Calculated properties

graphane (CH) (P-3m1)
functional: r2SCAN meta-GGA
heat of formation: -0.11 eV per atom

Na2MgSiS4 (C2)
functional: r2SCAN meta-GGA
heat of formation: -1.29 eV per atom

MgNi3Be2 (P6/mmm)
functional: r2SCAN meta-GGA
heat of formation: -0.20 eV per atom

KLi2NbS4 (I-42m)
functional: r2SCAN meta-GGA
heat of formation: -1.37 eV per atom

L12 LaSn3 (Pm-3m)
functional: r²SCAN+rVV10
heat of formation: -0.61 eV per atom
measured: formation enthalpy = -60.25 kcal/mol (AuCu3 type, 298 K, DTA)

CH2N2 (Fdd2)
functional: DFT (PBEsol)
heat of formation: -0.10 eV per atom

CeCo6Ni6B6 (R-3m)
functional: r2SCAN meta-GGA
heat of formation: -0.31 eV per atom

silver metatitanate (C2/m)
functional: r2SCAN meta-GGA
heat of formation: -1.73 eV per atom

IrAsS (Pmn2_1)
functional: r2SCAN meta-GGA
heat of formation: -0.67 eV per atom

magnesium tin nitride (R-3m)
functional: HSE06 hybrid DFT
heat of formation: -0.28 eV per atom

ScCuSi (Cmcm)
functional: r2SCAN meta-GGA
heat of formation: -0.47 eV per atom

Na8Ga26N25 (P3m1)
functional: r2SCAN meta-GGA
heat of formation: -0.52 eV per atom

HgPb5Bi2 (Pmmm)
functional: r²SCAN+rVV10
heat of formation: 0.02 eV per atom

InGaO3 (Pna2_1)
functional: HSE06 hybrid DFT
heat of formation: -1.76 eV per atom

BiPoBr (P-3m1)
functional: r²SCAN+rVV10
heat of formation: -0.48 eV per atom

Al2TeS4 (P4_2/mnm)
functional: r²SCAN+rVV10
heat of formation: -0.87 eV per atom